Simulation summary

Q: What does rev-vdW-DF2//r²SCAN+rVV10 give for RuO4 adsorbed on a full inhibitor layer of methanethiol (bound by MeSH → CH3S* + ½ H2; 6.3 per nm²), less one molecule per cell, on bare (0001) face of ruthenium (1.57 nm² cell) (remark: not checked against measurements; the inhibitors move aside, over an unknown barrier)?
A: The molecular adsorption energy (negative if bound) is -3.04 eV.

Task: estimate the ωB97M-V without VV10//ωB97X-D3(BJ) result for gaseous SF3Br (name: bromotrifluorosulfur).
Answer: dipole moment 0.94 D

Task: estimate the DD-r²SCAN result for a substitutional As impurity at the Si site (AsSi) in α-quartz silica (space group #154) (net spin 0 μB at charge +1 and 1 μB at charge 0) (remark: one charge is never the lowest (negative U); such values missed their lab check).
Answer: emission width at 0 K (hole capture at charge 0) 0.75 eV

Task: estimate the r²SCAN+rVV10 result for a freestanding ZrO₂ membrane with (101) faces and 8 cation layers, derived from the tetragonal P42/nmc polymorph (indexed on a 3.6 × 3.6 × 5.2 Å cell, with 4 × (O replaced by 2 F) on each face per 45 Å² cell) (remark: not checked against measurements; it may have no barrier to the lower form; only metastable).
Answer: mean bond length of F bound to 1 cation (at the face with the higher vacuum level) 1.89 Å, mean Bader charge of F bound to 1 cation (at the face with the higher vacuum level) -0.65 e, mean bond length of F bound to 2 cations (at the face with the higher vacuum level) 2.17 Å, mean Bader charge of F bound to 2 cations (at the face with the higher vacuum level) -0.73 e, mean bond length of F bound to 3 cations (at the face with the higher vacuum level) 2.23 Å and mean Bader charge of F bound to 3 cations (at the face with the higher vacuum level) -0.78 e

Q: What does LAK give for H on O's site in a stack of monoclinic ZrO₂(010) between TiN(001) electrodes (1.8 Å from the electrode's outer plane at interface 1, at a site bonded to 1 Ti + 2 Zr, 9.2×10¹³ per cm²) (remark: one site in one model; the oxide holds a little charge at the Fermi level; only its sign was checked against measurements)?
A: The shift of the electron barrier (positive if the effective work function rises) is -0.05 eV.

Q: What does r²SCAN with semicore states give for an O atom (bonded to 2 Ga and 1 Zn at 1.83 to 2.07 Å) in amorphous InGaZnO₄ quenched at 270 K/ps (defect-free, quenched sample 8) (remark: such values missed their lab check; a learned potential made the glass)?
A: The quadrupole coupling C_Q of ¹⁷O is 3.39 MHz.

Q: What does HSE06 at r²SCAN's lattice give for Mg on Zn's site in wurtzite ZnO (space group P63mc) (charge 0, C3v symmetry, local vibrational mode: the highest of 2, 2-fold degenerate, in a phonon gap) (remark: its lab check passed, but had no case like this)?
A: The harmonic wavenumber is 319 cm-1.

Q: What does scalar-relativistic Hartree-Fock give for an isolated pair of neutral He atoms (lowest electronic state found, classical scattering by the repulsive part of the potential, by centre-of-mass energy) (remark: the same calculation in r2SCAN missed its lab check on noble gases' repulsion below 80 eV)?
A: The momentum-transfer cross section (at 100 eV) is 0.310 Å² and the momentum-transfer cross section (at 300 eV) is 0.0826 Å².

Q: What does rev-vdW-DF2//r²SCAN+rVV10 give for SiCl4 adsorbed on 4H-SiC(000-1), with one H on each top C atom (coverage 1.02 per nm², intact) (remark: not checked against measurements)?
A: The adsorption energy (negative if bound) is -0.33 eV.

Q: What does DD-r²SCAN give for Au on Si's site next to interstitial H in diamond cubic Si (space group Fd-3m) (net spin 1 μB at charge +1 and 2 μB at charge 0) (remark: the spin is unsure; such values missed their lab check)?
A: The vertical emission energy if radiative (electron capture at charge +1) is 0.87 eV, the vertical photoionization energy (electron release from charge 0) is 1.03 eV, the vertical emission energy if radiative (hole capture at charge 0) is 0.12 eV and the vertical photoionization energy (hole release from charge +1) is 0.28 eV.

Task: estimate the r²SCAN+rVV10 on rescaled rev-vdW-DF2 geometries result for one C atom filling a single Ti vacancy 3.8 Å beneath the Si/Ti-terminated (0001) facet of Ti₅Si₃ (C relaxes off the site) (remark: the same calculation in rev-vdW-DF2 missed its lab check on pure metals; the slab may have a lower magnetic state).
Answer: substitution energy (C taken from gaseous CH4 minus 2 H2, Ti returned to solid Ti) 5.50 eV

Q: What does CCSD(T)//ωB97X-D3(BJ) give for the gas-phase dissociative electron attachment e⁻ + As(OH)3 → As(OH)2 + OH⁻ (remark: not checked against measurements)?
A: The thermochemical threshold energy at 0 K is 2.19 eV.